Calculated properties

Crystal & Symmetry & Case & Functional & Result \\
\hline
Ga2Al3Sb5 & I-4m2 & at 6 GPa & PBE+D3 & electron effective mass 0.27 m_e \\
rhombohedral CuGaCr₂Se₆ & R3 & +0.5% uniaxial strain along [0001] & DFT-PBEsol & magnetic moment 0.44 μB/atom \\